K2Na3TlBr6 (potassium sodium thallium bromide) (space group C2/m) / r²SCAN with spin–orbit coupling / r2SCAN gap with SOC 3.63 eV
intermetallic Sr2Ni3 (space group Cmce) / r2SCAN / imaginary part of the interband dielectric function at 0.5 eV 38 / imaginary part of the interband dielectric function at 0.75 eV 42 / imaginary part of the interband dielectric function at 1 eV 23 / imaginary part of the interband dielectric function at 1.25 eV 19 / imaginary part of the interband dielectric function at 1.5 eV 20 / imaginary part of the interband dielectric function at 2 eV 18
Hf2SnP (hafnium tin phosphide) (space group R3m) / r2SCAN / real dielectric function ε_1(633 nm) 4.0 / optical dielectric constant (imaginary part, 633 nm) 18
K6WP4 (potassium tungsten phosphide) (space group P63mc) / r²SCAN+rVV10 shifted to the HSE06 gap / long-wavelength refractive index 2.41 / high-frequency dielectric constant 5.79 / optical constant n at 589 nm 3.11 / optical anisotropy Δn in the long-wavelength limit 0.046 / refractive-index anisotropy at 589 nm 0.189 / E_onset (direct absorption, α = 1/μm) 1.81 eV
intermetallic CaIn2Bi2 (space group I4/mmm) / r²SCAN+rVV10 / ħω_p 5.50 eV / rms Fermi velocity ⟨v_F²⟩^(1/2) 9.51 ×10⁵ m/s / ρ_0λ product 16.0 ×10⁻¹⁶ Ω m² / smallest principal plasma frequency 4.93 eV / ħω_p (max) 5.77 eV / resistivity–mean free path product along the best axis 14.2 ×10⁻¹⁶ Ω m²
EuRe2O8 (space group P-3m1) / r²SCAN+rVV10 / n(Eu 5d) per atom summed over filled states 0.8 / barycentre of the filled part of the Eu 5d band referenced to the valence band edge E_v -6.77 eV / n(Eu 4f) per atom summed over filled states 6.8 / barycentre of the filled part of the Eu 4f band referenced to the valence band edge E_v -0.15 eV / n(Re 5d) per atom summed over filled states 3.9 / barycentre of the filled part of the Re 5d band referenced to the valence band edge E_v -8.00 eV
Bi4SeS2 (space group R-3m) / HSE06 / computed band-gap energy 0.00 eV
intermetallic Mg2Pd2Al3 (space group C2/m) / r2SCAN / imaginary part of the interband dielectric function at 3 eV 11 / imaginary part of the interband dielectric function at 5 eV 4.9
Y2Ir4CuP3 (yttrium iridium copper phosphide) (space group P-4m2) / r2SCAN / compression modulus 202 GPa
CaPdZnGe2 (calcium palladium zinc germanide) (space group I-4m2) / r2SCAN / Zn NQCC (absolute value) 2.17 MHz / position of the highest-frequency peak in the zinc NQR spectrum 0.651 MHz / V_zz at the Ge nucleus 3.67 ×10²¹ V/m² / η_Q(Ge) 0.26 / Ge NQCC (absolute value) 17.4 MHz / position of the highest-frequency peak in the germanium NQR spectrum 2.88 MHz
Ca3Pt2Si4 (calcium platinum silicide) (space group C2/m) / r2SCAN / CIELAB lightness 74 / CIELAB a* (+ red, − green) -6 / color parameter b* 8 / C*_ab 10
intermetallic YRuSn (space group Pnma) / r2SCAN / n(Y 4d) per atom summed over filled states 2.0 / occupied Y 4d band center relative to the Fermi level -2.09 eV / n(Ru 4d) per atom summed over filled states 7.6 / occupied Ru 4d band center relative to the Fermi level -1.68 eV / n(Sn 5s) per atom summed over filled states 1.3 / occupied Sn 5s band center relative to the Fermi level -7.93 eV